* the gas-phase oxidative addition Rh(acac) + H2 → RhH2(acac), acac: acetylacetonate: transition-state theory with Eckart tunneling on ωB97M-V//ωB97X-D3(BJ) (remark: this method missed its lab check on rates; in ωB97M-V at 300 °C it's limited by collisions, so only an upper bound; a ground state's spin is unsure; a lower saddle may exist; needs a change of spin, so may be far slower; overstated, as the saddle lies below the reactants; may be far slower at low pressure) log10 of the reaction probability per collision (100 °C, singlet path, high-pressure limit) 0.0, log10 of the reaction probability per collision (200 °C, singlet path, high-pressure limit) 0.0, log10 of the reaction probability per collision (300 °C, singlet path, high-pressure limit) -0.1, log10 of the reaction probability per collision (400 °C, singlet path, high-pressure limit) -0.2